First-principles data

## rhombohedral CsUF6 (cesium hexafluorouranate(V)) [R-3]
r²SCAN+U results
phonon cutoff frequency: 598 cm^-1
⟨ω_ph⟩: 213 cm^-1
Debye characteristic temperature from the first moment of the phonon spectrum: 408 K
largest gap in the phonon spectrum: 232 cm^-1
ZPE: 39.6 meV/atom
specific heat at constant volume at 298 K: 0.363 J/g·K

## GaVO4 [Cmcm]
r²SCAN results
phonon cutoff frequency: 1032 cm^-1
maximum longitudinal phonon frequency at the Gamma point: 1032 cm^-1
⟨ω_ph⟩: 418 cm^-1
Debye characteristic temperature from the first moment of the phonon spectrum: 802 K
largest gap in the phonon spectrum: 101 cm^-1
ZPE: 77.7 meV/atom

## tetragonal MgZn3Te4 [I-42m]
r²SCAN+rVV10 results
phonon cutoff frequency: 277 cm^-1
maximum longitudinal phonon frequency at the Gamma point: 277 cm^-1
⟨ω_ph⟩: 136 cm^-1
Debye characteristic temperature from the first moment of the phonon spectrum: 262 K
largest gap in the phonon spectrum: 59 cm^-1
ZPE: 25.4 meV/atom

## orthorhombic Ti3InN [Cmcm]
r²SCAN results
phonon cutoff frequency: 618 cm^-1
⟨ω_ph⟩: 276 cm^-1
Debye characteristic temperature from the first moment of the phonon spectrum: 530 K
largest gap in the phonon spectrum: 128 cm^-1
ZPE: 51.4 meV/atom
specific heat at constant volume at 298 K: 0.387 J/g·K

## orthorhombic PdSe2 [Pbca]
r²SCAN+rVV10 results
remark: may be too low, without LO-TO splitting
phonon cutoff frequency: 271 cm^-1

## rhombohedral CoGeTe3 [R-3]
r²SCAN+rVV10 results
phonon cutoff frequency: 277 cm^-1
⟨ω_ph⟩: 150 cm^-1
Debye characteristic temperature from the first moment of the phonon spectrum: 288 K
largest gap in the phonon spectrum: 67 cm^-1
ZPE: 27.9 meV/atom
specific heat at constant volume at 298 K: 0.230 J/g·K

## Cs3Co2F9 [C2/c]
r²SCAN+U results
phonon cutoff frequency: 569 cm^-1
maximum longitudinal phonon frequency at the Gamma point: 568 cm^-1
⟨ω_ph⟩: 219 cm^-1
Debye characteristic temperature from the first moment of the phonon spectrum: 420 K
largest gap in the phonon spectrum: 43 cm^-1
ZPE: 40.7 meV/atom

## tetragonal HfSiO4 (hafnium silicate) [I41/amd]
r²SCAN results
phonon cutoff frequency: 1119 cm^-1
maximum longitudinal phonon frequency at the Gamma point: 1110 cm^-1
⟨ω_ph⟩: 474 cm^-1
Debye characteristic temperature from the first moment of the phonon spectrum: 909 K
largest gap in the phonon spectrum: 195 cm^-1
ZPE: 88.2 meV/atom

## trigonal Sr2CaTe3 [P-3m1]
r²SCAN+rVV10 results
phonon cutoff frequency: 213 cm^-1
maximum longitudinal phonon frequency at the Gamma point: 213 cm^-1
⟨ω_ph⟩: 107 cm^-1
Debye characteristic temperature from the first moment of the phonon spectrum: 206 K
largest gap in the phonon spectrum: 0 cm^-1
ZPE: 20.0 meV/atom

## orthorhombic Sr4N2Se [Cmcm]
r²SCAN results
phonon cutoff frequency: 452 cm^-1
maximum longitudinal phonon frequency at the Gamma point: 452 cm^-1
⟨ω_ph⟩: 171 cm^-1
Debye characteristic temperature from the first moment of the phonon spectrum: 328 K
largest gap in the phonon spectrum: 0 cm^-1
ZPE: 31.8 meV/atom

## tetragonal ZnAu2SiTe4 [I-42m]
r²SCAN+rVV10 results
remark: has imaginary modes; may be too low, without LO-TO splitting
phonon cutoff frequency: 336 cm^-1

## monoclinic Ta3SBr7 [Cm]
r²SCAN+rVV10 results
phonon cutoff frequency: 424 cm^-1
maximum longitudinal phonon frequency at the Gamma point: 424 cm^-1
⟨ω_ph⟩: 160 cm^-1
Debye characteristic temperature from the first moment of the phonon spectrum: 308 K
largest gap in the phonon spectrum: 88 cm^-1
ZPE: 29.8 meV/atom

## tetragonal Ba3IrO7 [P4/mbm]
r²SCAN results
remark: has imaginary modes; may be too low, without LO-TO splitting
phonon cutoff frequency: 733 cm^-1

## orthorhombic TbScO3 (terbium scandate) [Pnma]
r²SCAN results
phonon cutoff frequency: 693 cm^-1
maximum longitudinal phonon frequency at the Gamma point: 693 cm^-1
⟨ω_ph⟩: 333 cm^-1
Debye characteristic temperature from the first moment of the phonon spectrum: 638 K
largest gap in the phonon spectrum: 25 cm^-1
ZPE: 61.9 meV/atom

## monoclinic BaGa2O4 (barium gallate) [Cc]
r²SCAN results
phonon cutoff frequency: 742 cm^-1
⟨ω_ph⟩: 335 cm^-1
Debye characteristic temperature from the first moment of the phonon spectrum: 642 K
largest gap in the phonon spectrum: 41 cm^-1
ZPE: 62.3 meV/atom
specific heat at constant volume at 298 K: 0.399 J/g·K

## rhombohedral CuInAl4S8 [R3m]
r²SCAN results
phonon cutoff frequency: 464 cm^-1
maximum longitudinal phonon frequency at the Gamma point: 459 cm^-1
⟨ω_ph⟩: 252 cm^-1
Debye characteristic temperature from the first moment of the phonon spectrum: 484 K
largest gap in the phonon spectrum: 0 cm^-1
ZPE: 46.9 meV/atom

## monoclinic Cr5SnSe8 [Cm]
r²SCAN results
phonon cutoff frequency: 285 cm^-1
⟨ω_ph⟩: 161 cm^-1
Debye characteristic temperature from the first moment of the phonon spectrum: 308 K
largest gap in the phonon spectrum: 10 cm^-1
ZPE: 29.9 meV/atom
specific heat at constant volume at 298 K: 0.326 J/g·K

## monoclinic Na2BeGeO4 [P21/c]
r²SCAN results
phonon cutoff frequency: 987 cm^-1
maximum longitudinal phonon frequency at the Gamma point: 987 cm^-1
⟨ω_ph⟩: 406 cm^-1
Debye characteristic temperature from the first moment of the phonon spectrum: 779 K
largest gap in the phonon spectrum: 90 cm^-1
ZPE: 75.5 meV/atom

## LaNiO3 [R-3c]
r²SCAN+U results
remark: may be too low, without LO-TO splitting
phonon cutoff frequency: 587 cm^-1

## monoclinic Sn2Se3S [Pm]
r²SCAN+rVV10 results
phonon cutoff frequency: 307 cm^-1
maximum longitudinal phonon frequency at the Gamma point: 307 cm^-1
⟨ω_ph⟩: 155 cm^-1
Debye characteristic temperature from the first moment of the phonon spectrum: 297 K
largest gap in the phonon spectrum: 0 cm^-1
ZPE: 28.8 meV/atom

## rhombohedral Ba8Te4Se3S [R-3m]
r²SCAN+rVV10 results
phonon cutoff frequency: 182 cm^-1
maximum longitudinal phonon frequency at the Gamma point: 182 cm^-1
⟨ω_ph⟩: 93 cm^-1
Debye characteristic temperature from the first moment of the phonon spectrum: 179 K
largest gap in the phonon spectrum: 0 cm^-1
ZPE: 17.3 meV/atom

## orthorhombic TiP2 (titanium diphosphide) [Pnma]
r²SCAN results
phonon cutoff frequency: 425 cm^-1
⟨ω_ph⟩: 280 cm^-1
Debye characteristic temperature from the first moment of the phonon spectrum: 537 K
largest gap in the phonon spectrum: 0 cm^-1
ZPE: 52.1 meV/atom
specific heat at constant volume at 298 K: 0.583 J/g·K

## rhombohedral Ba2NiRuO6 [R-3m]
r²SCAN+U results
remark: may be too low, without LO-TO splitting
phonon cutoff frequency: 691 cm^-1

## monoclinic Sr2DyNbO6 [P21/c]
r²SCAN results
phonon cutoff frequency: 784 cm^-1
⟨ω_ph⟩: 296 cm^-1
Debye characteristic temperature from the first moment of the phonon spectrum: 567 K
largest gap in the phonon spectrum: 140 cm^-1
ZPE: 55.0 meV/atom
specific heat at constant volume at 298 K: 0.389 J/g·K